Computed values

Formula; Symmetry; System; Functional; Remark; Result
orthorhombic intermetallic LiPbAlBi2; Pmmm; (001)-plane biaxial strain: +1.2%; DFT-LDA; -; "elastic strain energy 0.843 meV/atom; avg. in-plane stress (+ = tension) 0.338 GPa"
orthorhombic magnesium silicon nitride; -; uniaxial [100] strain of -1%; DFT (PBE); -; "elastic strain energy 0.844 meV/atom; uniaxial stress (tension positive) -2.399 GPa"
monoclinic intermetallic Ni3In2Bi2; C2/m; ε_biax = +2.4% in the (010) plane, all other strains zero; MACE-MPA-0 (machine-learned potential); -; "elastic strain energy 8.329 meV/atom; avg. in-plane stress (+ = tension) 2.601 GPa"
GeTi3O8; R3m; +3.6% biaxial strain in the (0001) plane; DFT (PBEsol); -; "elastic strain energy 21.73 meV/atom; avg. in-plane stress (+ = tension) 4.349 GPa"
Cs2SiF6; Fm-3m; -2% uniaxial strain along [111]; DFT (PBEsol); -; "elastic strain energy 0.478 meV/atom; uniaxial stress (tension positive) -0.375 GPa"
delta-WN; P-6m2; -0.5% uniaxial strain along [1-100]; PET-OMat-S (machine-learned potential); -; "elastic strain energy 0.291 meV/atom; uniaxial stress (tension positive) -2.181 GPa"
CuCd; Pm-3m; +1.5% biaxial strain in the (001) plane; LAK; doubtful; elastic strain energy 2.547 meV/atom
orthorhombic Sn2GeSi; Pmm2; ε_biax = +1.5% in the (001) plane, all other strains zero; GFN1-xTB (tight binding); -; "elastic strain energy 5.715 meV/atom; avg. in-plane stress (+ = tension) 2.125 GPa"
GeSb2STe3; -; two-dimensional crystal, -3% in-plane uniaxial strain perpendicular to the shortest lattice vector; DFT (PBEsol); -; "elastic strain energy 5.391 meV/atom; 2D uniaxial stress σ (positive in tension) -2.654 N/m"
orthorhombic intermetallic TiTa; Cmmm; (001)-plane biaxial strain: +1%; SevenNet-0 (machine-learned potential); -; "elastic strain energy 0.497 meV/atom; avg. in-plane stress (+ = tension) 0.504 GPa"
WNbSe2Te2; P3m1; +0.8% biaxial strain in the (0001) plane; rev-vdW-DF2; -; "elastic strain energy 1.376 meV/atom; avg. in-plane stress (+ = tension) 1.265 GPa"
β-lead(IV) oxide; P42/mnm; uniaxial [001] strain of -3%; DFT (PBE); -; "elastic strain energy 6.994 meV/atom; uniaxial stress (tension positive) -5.063 GPa"
hexagonal W4TaCN4; P-6m2; (0001)-plane biaxial strain: +1%; DFT (PBE); -; "elastic strain energy 4.379 meV/atom; avg. in-plane stress (+ = tension) 6.604 GPa"
tetragonal aluminum indium gallium arsenide (AlIn2GaAs4); P-42m; uniaxial [001] strain of -0.8%; SevenNet-l3i5 (machine-learned potential); -; "elastic strain energy 0.278 meV/atom; uniaxial stress (tension positive) -0.414 GPa"
orthorhombic Ti4CN3; Cmmm; (100)-plane biaxial strain: -0.5%; SevenNet-l3i5 (machine-learned potential); -; "elastic strain energy 0.820 meV/atom; avg. in-plane stress (+ = tension) -2.708 GPa"
SnGeSe4; -; two-dimensional crystal, -1.2% in-plane biaxial strain; PET-OMAD-S (machine-learned potential); -; "elastic strain energy 3.147 meV/atom; mean normal membrane stress (tension positive) -1.083 N/m"